First-principles data

Within vdW-DF3-opt1, trigonal Hf3S3SeTe2 (space group P31m, trigonal) is found to have an average DOS within approximately ±0.2 eV of the Fermi level of 0.118 states/eV per atom. trigonal HfZrNbTe6 (space group P3m1, trigonal) (-1.6% biaxial strain in the (0001) plane) was studied in vdW-DF3-opt2, where its average DOS within approximately ±0.2 eV of the Fermi level equals 0.483 states/eV per atom. Within r2SCAN, SrMgAg5 (space group I-4m2) is found to have an average DOS within approximately ±0.2 eV of the Fermi level of 0.368 states/eV per atom. SrTa2Si2C (space group P4/mmm) was studied in PBEsol, where its average DOS within approximately ±0.2 eV of the Fermi level equals 0.436 states/eV per atom, its Hill-averaged shear modulus G_H equals 86.47 GPa, its VRH Young's modulus equals 216.4 GPa, its elastic stiffness c11 equals 327.2 GPa, its elastic stiffness c12 equals 105.3 GPa and its elastic stiffness c13 equals 65.20 GPa. tetragonal Nb4N5 (space group I4/m, tetragonal) (+1.6% biaxial strain in the (001) plane, other dimensions held) was studied in HSEsol, where its average DOS within approximately ±0.2 eV of the Fermi level equals 0.168 states/eV per atom, its total energy per atom referenced to zero strain equals 12.25 meV atom⁻¹ and its mean in-plane stress σ_∥ (positive = tensile) equals 10.77 GPa. tetragonal Ca4AuCu (space group I422, tetragonal) (+2% biaxial strain in the (001) plane, other dimensions held) was studied in HSE06, where its average DOS within approximately ±0.2 eV of the Fermi level equals 0.597 states/eV per atom, its total energy per atom referenced to zero strain equals 5.738 meV atom⁻¹ and its mean in-plane stress σ_∥ (positive = tensile) equals 1.344 GPa. VCu (space group P4/mmm) was studied in PBEsol (remark: doubtful), where its average DOS within approximately ±0.2 eV of the Fermi level equals 1.102 states/eV per atom. Within HSE12s, tetragonal Zr2Ti2PbSb (space group I4mm, tetragonal) is found to have an average DOS within approximately ±0.2 eV of the Fermi level of 0.644 states/eV per atom. tetragonal CaZr2Pd2 (space group I4/mmm, tetragonal) was studied in r2SCAN+SOC, where its average DOS within approximately ±0.2 eV of the Fermi level equals 0.503 states/eV per atom. cubic ordered ZrGe0.25Sn0.75 (space group P-43m, cubic) was studied in BLYP, where its average DOS within approximately ±0.2 eV of the Fermi level equals 0.425 states/eV per atom. Within r2SCAN, Sc3Cu2Al (space group P4/mmm) is found to have an average DOS within approximately ±0.2 eV of the Fermi level of 0.594 states/eV per atom, an intraband plasma frequency ω_p (isotropic average) of 4.170 eV, a ħω_p,ab of 4.512 eV, a ħω_p,c of 3.382 eV, a ρ_0λ averaged over transport directions of 12.85 10⁻¹⁶ Ω m² and a ρλ figure of merit for basal-plane transport of 11.22 10⁻¹⁶ Ω m². tetragonal TaAgCo2 (space group P4/mmm, tetragonal) (on the lattice of TaAgAl2) was studied in r2SCAN, where its average DOS within approximately ±0.2 eV of the Fermi level equals 0.895 states/eV per atom, its ⟨v_F⟩ equals 3.972 10⁵ m/s, its intraband plasma frequency ω_p (isotropic average) equals 5.359 eV, its ħω_p,ab equals 5.790 eV, its ħω_p,c equals 4.369 eV and its ρ_0λ averaged over transport directions equals 8.113 10⁻¹⁶ Ω m².